CCSD(T)//ωB97X-D3(BJ) run on the gas-phase dissociative electron attachment e⁻ + TaCl5(AsH3) → TaCl5⁻ + AsH3 (remark: not checked against measurements) finished: thermochemical threshold at 0 K = -2.11 eV
CCSD(T)//ωB97X-D3(BJ) run on gas-phase ion-pair formation e⁻ + La(OH)(OEt)2 → La(OH)(OEt)⁺ + OEt⁻ + e⁻ (remark: not checked against measurements) finished: thermochemical threshold at 0 K = 7.87 eV